Calculated properties

a single Zr adatom on Rh(111); PBEsol; distance to the nearest Rh atom (at its lowest site) 2.41 Å; height above the clean surface's outermost atom (at its lowest site) 1.84 Å; Bader charge (at its lowest site) 1.27 e; magnitude of its Hirshfeld spin moment (at its lowest site) 0.00 μB; energy in the hcp hollow less that in the fcc hollow -0.226 eV